DFT results

With r²SCAN, we obtain for an O vacancy with added NH near the interface of amorphous Al2O3 on ZnO(11-20) (0.5 Å into the amorphous Al2O3 from interface 1) (remark: one site in one model; a lower structure may be missing; its depth differs with its charge; not checked against measurements) a binding energy (positive if bound) relative to a free NH radical (charge +2 before and after) of 1.70 eV and a binding energy (positive if bound) relative to a free NH radical (Fermi level at the VBM of ZnO) of 1.70 eV.

Calculations on an O vacancy with added NH near the interface of amorphous SiO₂ on amorphous InGaZnO₄ (in the amorphous SiO₂, 5.6 Å away from interface 1) with HISS (remark: one site in one model; a lower state of another sort isn't counted; not checked against measurements) yield a binding energy (positive if bound) relative to a free NH radical (charge +2 before and after) of 1.30 eV, a binding energy (positive if bound) relative to a free NH radical (Fermi level at the VBM of amorphous InGaZnO4) of 1.30 eV, a binding energy (positive if bound) relative to a free NH radical (Fermi level at mid-gap of amorphous InGaZnO4) of 2.02 eV and a binding energy (positive if bound) relative to a free NH radical (Fermi level at the CBM of amorphous InGaZnO4) of 5.37 eV.

With HISS, we obtain for an O vacancy with added NH near the interface of nitrided SiO2 on the polar faces of 4H-SiC (0.9 Å into nitrided a-SiO₂ from interface 1 (Si-face 4H-SiC(0001)/SiO₂)) (remark: one site in one model; the passivant doesn't stay bonded at the defect; not checked against measurements) a binding energy (positive if bound) relative to a free NH radical (Fermi level at the CBM of 4H-SiC) of 6.86 eV.

With r²SCAN, we obtain for an O vacancy with added NH near the interface of SiO2 on Si(001) (model 2) (in the amorphous SiO₂, 0.2 Å away from interface 1) (remark: one site in one model; not checked against measurements) a binding energy (positive if bound) relative to a free NH radical (charge 0 before and after) of 6.37 eV, a binding energy (positive if bound) relative to a free NH radical (Fermi level at the VBM of Si) of 6.37 eV, a binding energy (positive if bound) relative to a free NH radical (Fermi level at mid-gap of Si) of 6.37 eV and a binding energy (positive if bound) relative to a free NH radical (Fermi level at the CBM of Si) of 6.37 eV.

Calculations on a NH-decorated O vacancy near the interface of orthorhombic Hf₀.₅Zr₀.₅O₂(100) on an amorphous Al₂O₃ layer (in the amorphous Al₂O₃, 0.0 Å away from interface 1) with HISS (remark: one site in one model; a lower structure may be missing; the passivant doesn't stay bonded at the defect; not checked against measurements) yield a binding energy (positive if bound) relative to a free NH radical (charge +2 before and after) of 1.56 eV and a binding energy (positive if bound) relative to a free NH radical (Fermi level at the VBM of orthorhombic Hf0.5Zr0.5O2) of 5.94 eV.

Calculations on a regular Ge-Ge bond with added NH near the interface of nitrided GeO2 on Ge(001) (depth in Ge = 1.1 Å, relative to interface 2) with HSE (remark: one site in one model; its rebonding leaves an atom further out short of a bond; a lower structure may be missing; a nearby site is lower; a lower state of another sort isn't counted; not checked against measurements) yield a binding energy (positive if bound) relative to a free NH radical (charge +1 before and after) of 3.70 eV.

Calculations on a NH-decorated O vacancy near the interface of orthorhombic HfO₂(100) on an amorphous SiO₂ layer (d = 0.3 Å from interface 1, in the o-HfO₂ region) with r²SCAN (remark: one site in one model; includes a wider rearrangement of the stack; not checked against measurements) yield a binding energy (positive if bound) relative to a free NH radical (charge +1 before and after) of 4.68 eV.

With r²SCAN, we obtain for an O vacancy with added NH near the interface of amorphous SiO₂ on β-Ga₂O₃(2̄01) (1.0 Å deep, β-Ga₂O₃ side of interface 1) (remark: one site in one model; the passivant doesn't stay bonded at the defect; not checked against measurements) a binding energy (positive if bound) relative to a free NH radical (charge +1 before and after) of 5.35 eV, a binding energy (positive if bound) relative to a free NH radical (charge 0 before and after) of 7.47 eV, a binding energy (positive if bound) relative to a free NH radical (Fermi level at the VBM of β-Ga2O3) of 2.33 eV, a binding energy (positive if bound) relative to a free NH radical (Fermi level at mid-gap of β-Ga2O3) of 4.92 eV and a binding energy (positive if bound) relative to a free NH radical (Fermi level at the CBM of β-Ga2O3) of 7.47 eV.